Calculated properties

r²SCAN+rVV10 run on wurtzite AlN with In on 8.33% of the cation sites, with the dopants confined to every second basal plane, stress-free, Al44In4N48 cell finished: volume per cation site = 21.48 Å³, c/a ratio = 1.606, mean internal parameter u = 0.3809
r²SCAN+rVV10 run on polar orthorhombic (Pca21) ZrO2 with Dy on 12.5% of the cation sites and compensating vacancies on 3.12% of the O sites, stress-free, Zr28Dy4O62 SQS supercell, one configuration (remark: a more distorted form of the stress-free polar phase is lower) finished: volume per cation site = 34.78 Å³, mean polar displacement of the anions from their fluorite sites = 0.243 Å